DFT results

According to PET-OMAD-S (machine-learned potential), Rh_i^0 in orthorhombic AuRh2Ba5 (space group Fmmm) (32-site supercell, all Δμ = 0 relative to the elemental phases) has a formation energy of 0.86 eV.
According to rev-vdW-DF2, Zr_Al^0 in trigonal AlRuZr (space group P31m) (27-site supercell, all Δμ = 0 relative to the elemental phases) (remark: doubtful: it includes the strain energy of another functional's geometry) has a formation energy of 1.05 eV.
According to HSE06, a neutral Nb vacancy in Ti2NbZn (space group P4/mmm) (32-atom cell, from the pure elements) (remark: doubtful: it includes the strain energy of another functional's geometry) has a formation energy of 2.25 eV.
At the r²SCAN+D4 level, Cu_i^0 in monoclinic In6NPAs4 (space group Pm) (24-site supercell, all Δμ = 0 relative to the elemental phases) shows a formation energy of 1.08 eV.